Calculations on HfZr2TiSi4 in Pm with DFT (LDA) yield a density of states within about 0.4 eV of the Fermi energy of 0.348 states/eV per atom.
Calculations on a sheet of ordered AlTe0.5Se0.25S0.25 with DFT (PBEsol) yield a lattice constant a of 3.848 Å, a lattice parameter b of 6.658 Å, an avg. NN distance rNN of 2.501 Å, a z_max − z_min of the atomic positions of 5.077 Å and an average distance between Al and its 4 nearest neighbours of 2.542 Å.